DFT results

| formula | system | functional | remark | result |
|---|---|---|---|---|
| In-Ga-Zn oxide (amorphous, 5:1:6 metal atomic ratio) | O atom (bonded to 3 In and 1 Zn; 3.99 Å from the defect) at interstitial H (charge -1; as H on metal; nearest metals In at 1.9 Å, In at 1.9 Å, In at 2.8 Å, Zn at 3.0 Å and Zn at 3.2 Å) | r2SCAN | such values missed their lab check; a learned potential made the glass; usually not the lowest form at this charge | C_Q(¹⁷O) -1.73 MHz; EFG asymmetry parameter η 0.78 |
| m-ZrO₂ | rhenium substitutional on zirconium (Re(Zr)) | DD-RSH-CAM | - | PL FWHM (300 K, hole capture, initial charge 0) 0.77 eV |